Computed values

TiSnO4 (I-4m2) (+4.5% biaxial strain in the (001) plane) was studied in PET-OMAD-S+D3(BJ) (machine-learned potential), where its ΔE vs. the undeformed cell equals 34.66 meV per atom and its half-trace of the in-plane stress tensor (compression negative) equals 9.692 GPa. Within GGA-PBEsol, AuCu I (ε_[100] = +1%, uniaxial) (remark: doubtful) is found to have a ΔE vs. the undeformed cell of 0.760 meV per atom. Within rSCAN, CuInSe₂ (No. 115) (under biaxial strain of +1.5% in the (001) plane) is found to have a ΔE vs. the undeformed cell of 1.983 meV per atom and a half-trace of the in-plane stress tensor (compression negative) of 0.949 GPa. ordered In₀.₂Al₀.₈Sb (No. 119) (under biaxial strain of -2.4% in the (001) plane) was studied in LDA, where its ΔE vs. the undeformed cell equals 9.240 meV per atom and its half-trace of the in-plane stress tensor (compression negative) equals -2.164 GPa. ordered Sn₀.₂₅Si₀.₁₂₅Ge₀.₆₂₅ (No. 8) (+3% biaxial strain parallel to (001), zero out-of-plane strain) was studied in HSE06, where its ΔE vs. the undeformed cell equals 22.78 meV per atom and its half-trace of the in-plane stress tensor (compression negative) equals 4.186 GPa. ordered Sn₀.₅Ge₀.₅S₀.₇₅Se₀.₂₅ (No. 8) (under biaxial strain of +2% in the (001) plane) was studied in LDA, where its ΔE vs. the undeformed cell equals 4.636 meV per atom and its half-trace of the in-plane stress tensor (compression negative) equals 1.684 GPa. Within MACE-MPA-0 (machine-learned potential), Sc₄Co (No. 87) (under biaxial strain of -0.5% in the (100) plane) is found to have a ΔE vs. the undeformed cell of 0.202 meV per atom and a half-trace of the in-plane stress tensor (compression negative) of -0.312 GPa. LiLa₂CuO₂S₂ (No. 115) (under biaxial strain of -1.6% in the (100) plane) was studied in r²SCAN, where its ΔE vs. the undeformed cell equals 4.630 meV per atom and its half-trace of the in-plane stress tensor (compression negative) equals -2.773 GPa. Within SevenNet-0 (machine-learned potential), Na3HF2 (Immm) (+0.8% uniaxial strain along [001]) is found to have a ΔE vs. the undeformed cell of 0.149 meV per atom and a uniaxial stress (+ tensile, − compressive) of 0.446 GPa. Within r2SCAN+D3(BJ)-ATM+SOC, AgAuCl₄ (No. 15) (under biaxial strain of +2% in the (001) plane) is found to have a ΔE vs. the undeformed cell of 0.855 meV per atom and a half-trace of the in-plane stress tensor (compression negative) of 0.254 GPa. ordered Sn₀.₃Si₀.₇ (No. 119) (-1.5% biaxial strain parallel to (001), zero out-of-plane strain) was studied in SevenNet-0 (machine-learned potential), where its ΔE vs. the undeformed cell equals 4.962 meV per atom and its half-trace of the in-plane stress tensor (compression negative) equals -2.296 GPa. 3R-WS2 (R3m) (-1.2% uniaxial strain along [1-100]) was studied in SCAN+rVV10, where its ΔE vs. the undeformed cell equals 2.094 meV per atom and its uniaxial stress (+ tensile, − compressive) equals -2.974 GPa.